Compound	Space group	Functional	Arithmetic mean of the Voigt and Reuss shear moduli [GPa]	Aggregate Young's modulus Y (VRH) [GPa]	Elastic stiffness constant C11 [GPa]	Elastic stiffness constant C12 [GPa]	Elastic stiffness constant C13 [GPa]	Elastic stiffness constant C33 [GPa]
trigonal HgMg5S6	P3m1	PET-OMat-S (machine-learned potential)	18.32	49.35	79.77	45.62	37.76	81.04